Simulation summary

Tm$_{3}$Ru$_{2}$Ge$_{3}$ (space group Cmcm, orthorhombic); DFT (r2SCAN); bulk modulus 118 GPa